First-principles data

Compound  System  Theory  Remark  (+3/+2) charge transition level above the a-In2O3 VBM [eV]
O vacancy plus added SH near the interface between amorphous HfO2 and the amorphous In2O3 beneath it  in the amorphous In2O3, 0.6 Å away from interface 1  HISS  one site in one model; one charge is only metastable; the glass itself may hold the carrier; the passivant doesn't stay bonded at the defect; includes a wider rearrangement of the stack; the same calculation in HSE06 missed its lab check  3.59